DFT results

| Compound | Case | Theory | Remark | Result |
|---|---|---|---|---|
| Co(0001) with adsorbed CH3CH2O | - | rev-vdW-DF2 | this method missed its lab check | formation energy (against CH4(g), H2O(g) and H2(g)) 0.73 eV |
| N occupying the oxygen site in a-In2O3 | O site with O–In bonds of 2.02, 2.10 and 2.16 Å before defect formation, ε_F at the CBM, μ = ½E(N2) and ½E(O2) | HISS | a learned potential made the glass; not checked against measurements, and a related check on crystals missed; one site in one model | formation energy (charge +1) 5.78 eV; formation energy (charge -1) 4.58 eV |
| WHCp adsorbed on W(110) | - | rev-vdW-DF2 | this method missed its lab check | formation energy (against W(s), CH4(g) and H2(g)) 3.92 eV |
| SiC adsorbed on Si-terminated CoSi2(111) | - | RPBE//rev-vdW-DF2 | the same calculation in rev-vdW-DF2 missed its lab check | formation energy (against CH4(g), SiH4(g) and H2(g)) 2.67 eV |
| Rh(211) with adsorbed SiHF2 | - | RPBE//rev-vdW-DF2 | the same calculation in rev-vdW-DF2 missed its lab check; some starts fell apart, so it may be short-lived | formation energy (against HF(g), SiH4(g) and H2(g)) -2.80 eV |
| AlH(MeCp) adsorbed on Al/Sc-terminated Al3Sc(111) | - | RPBE//rev-vdW-DF2 | the same calculation in rev-vdW-DF2 missed its lab check | formation energy (against Al(s), CH4(g) and H2(g)) 6.62 eV |
| CH3CH2CH2C adsorbed on Ni/Si-terminated NiSi(111) | - | optB88-vdW//rev-vdW-DF2 | the same calculation in rev-vdW-DF2 missed its lab check | formation energy (against CH4(g) and H2(g)) 2.64 eV |
| O vacancy in amorphous Ga–Zn–O with a cation ratio Ga:Zn of 2:1 | mean across sites, E_F at CBM, reservoir ½O2 | DD-PBE0 | a learned potential made the glass; not checked against measurements | formation energy (charge +2) 6.00 eV; formation energy (charge 0) 3.95 eV |